First-principles data

Compound, System, Theory, Remark, ¹⁷O hyperfine coupling (Axx + Ayy + Azz)/3 [MHz], Uniaxial hyperfine constant b of the oxygen-17 nucleus (A∥ = a + 2b) [MHz], Oxygen-17 quadrupole coupling constant (QCC) [MHz], Spin-up minus spin-down electron count in the atom's Voronoi cell [electrons]
alpha-aluminum oxide, "defect pair of Ca incorporated on the Al sublattice and H at an interstitial site, charge -1, spin 1/2, about C1 symmetry, nucleus: O with 4 Al at 1.86 to 1.98 Å and 1 H at 2.06 Å, 2.06 Å from the atom with the most spin, the lower in isotropic coupling's size of 2 such", PBEsol on HSE06 geometries, this charge is never the stable one, -35.1, -8.96, 2.18, 0.052